Within at 1064 nm, PBE carried to HSE06's gap by Miller's rule, CaGaSiN3 (Cc) (wavelength: 1064) is found to have a maximum phase-matched effective nonlinear coefficient at 1064 nm of 0.00 pm/V, a NLO FOM d²/n³ (phase-matched, 1064 nm) of 0.00 pm²/V², a powder SHG coefficient at 1064 nm of 2.57 pm/V and a maximum SHG coefficient d for parallel pump and harmonic polarizations at 1064 nm of 4.21 pm/V.
orthorhombic Li6TiSi2O9 (#36) (wavelength: 1064) was studied in at 1064 nm, r2SCAN carried to HSE06's gap by Miller's rule, where its maximum phase-matched effective nonlinear coefficient at 1064 nm equals 0.16 pm/V, its NLO FOM d²/n³ (phase-matched, 1064 nm) equals 0.01 pm²/V², its powder SHG coefficient at 1064 nm equals 0.62 pm/V and its maximum SHG coefficient d for parallel pump and harmonic polarizations at 1064 nm equals 1.49 pm/V.